an O vacancy with added 2 H near the interface of amorphous SiO2 on amorphous InGaZnO4 (model 2) (0.5 Å into the amorphous SiO2 from interface 2) was studied in r2SCAN (remark: one site in one model; includes a wider rearrangement of the stack; the passivant doesn't stay bonded at the defect; binding against interstitial H probably comes from the glass's unlike sites, not an attraction; not checked against measurements), where its binding energy (positive if bound) relative to 2 separate atoms of interstitial H 5.0 Å into the amorphous SiO2 (Fermi level at mid-gap of amorphous InGaZnO4) equals 0.80 eV.